Computed values

Formula & Case & Method & Remark & Result \\
\hline
initially bare Ni(111), after adsorbing 4.8 S per nm² & removal of one surface atom as Ni(g), 0.62 nm² cell & rev-vdW-DF2//r²SCAN+rVV10 & not checked against measurements; an upper bound; its electronic state is in doubt & lowest removal energy found among the sites, with any ligands supplied by the surface 5.88 eV \\
a-SiO2 slab with 4.1 surface OH per nm² & N,N-dimethylaniline adsorbed, A = 1.45 nm² per cell & r²SCAN+rVV10 & not checked against measurements; one patch of a glass that a learned potential made; the slab has a lower form & non-dissociative adsorption energy (negative if bound) -1.10 eV \\